DFT results

compound  symmetry  case  theory  remark  substitution energy [eV]
HfZrCu2Sn4  P4mm  Y substituting for Zr, 1 in 4  PET-OMat-S (machine-learned potential)  -  -0.54
Ag3PSe4  Pmn2_1, #31  aluminum dopant on a phosphorus site, substituted fraction x = 1/4  r2SCAN  -  -1.18
CuPt6W  P4/mmm, #123  gallium dopant on a platinum site (next to 4 Cu and 8 Pt), substituted fraction x = 1/24  r2SCAN  -  -1.08
WNb4C2N3  P-6m2, #187  bismuth dopant on a tungsten site, substituted fraction x = 1/4  HSE06  -  6.97
Al2GaN2P  P1, #1  scandium dopant on an aluminum site (site 3 of 4), substituted fraction x = 1/8  PBEsol  -  -1.40
AlIn5N3As3  Cm, #8  selenium dopant on an arsenic site (site 2 of 3), substituted fraction x = 1/9  LDA  doubtful: it includes the strain energy of another functional's geometry  -0.67
merenskyite (PdTe2)  -  boron dopant on a tellurium site, substituted fraction x = 1/18  PBEsol  -  2.99
Pd4In3  R-3  Sn substituting for In, 1 in 12  r2SCAN+SOC  doubtful: it includes the strain energy of another functional's geometry  0.21
Zn4Mg3O7  C2, #5  fluorine dopant on an oxygen site (site 3 of 4), substituted fraction x = 1/14  PBEsol  -  0.32
GeSiCSn  Pmc2_1, #26  phosphorus dopant on a silicon site, substituted fraction x = 1/8  PET-OMat-S (machine-learned potential)  -  0.53
Rh4VMg3  R-3m, #166  iron dopant on a rhodium site (next to 7 Mg, 6 Rh and 1 V), substituted fraction x = 1/16  HSE06  -  3.44
ScLa3O6  Cmc2_1, #36  phosphorus dopant on an oxygen site (site 1 of 4), substituted fraction x = 1/24  MACE-MPA-0 (machine-learned potential)  -  6.37
Mo13Nb3  Amm2, #38  rhenium dopant on a molybdenum site (site 6 of 7), substituted fraction x = 1/26  PET-OMat-S (machine-learned potential)  -  -0.09
Ni7Sc3P4  C2/m, #12  copper dopant on a nickel site (site 2 of 4), substituted fraction x = 1/14  HSE06  -  0.47
Ag3Pt  P-6m2, #187  palladium dopant on a platinum site, substituted fraction x = 1/9  HSE06  doubtful: it includes the strain energy of another functional's geometry  -0.04
CaSeO4  Cmce  F substituting for O (site 1 of 3), 1 in 16  optB88-vdW  doubtful: it includes the strain energy of another functional's geometry  -1.43
In5NAs4  I-4  Cd substituting for In (next to 4 As), 1 in 20  PBEsol  doubtful: it includes the strain energy of another functional's geometry  0.97
α-SnO  P4/nmm, #129  hafnium dopant on a tin site, substituted fraction x = 1/16  PET-OMAD-S (machine-learned potential)  doubtful: it includes the strain energy of another functional's geometry  -1.69
TaInBa2O6  Fm-3m, #225  strontium dopant on a barium site, substituted fraction x = 1/8  HSE06  -  0.22
Pd2MgCaSi2  P-3m1, #164  platinum dopant on a palladium site, substituted fraction x = 1/18  HSE06  -  -0.55
GaInBAs3  Imm2, #44  tin dopant on an indium site, substituted fraction x = 1/5  LDA  doubtful: it includes the strain energy of another functional's geometry  0.89
IrBa4O6  R-3c, #167  platinum dopant on an iridium site, substituted fraction x = 1/4  PET-OMat-S (machine-learned potential)  -  0.10
SnFeLa2O6  R-3, #148  zirconium dopant on a lanthanum site, substituted fraction x = 1/6  BEEF-vdW  not the ground state; doubtful: it includes the strain energy of another functional's geometry  1.00
PuRuB4  Cmmm  Hf substituting for Pu, 1 in 4  PET-OMat-S (machine-learned potential)  not the ground state  -0.01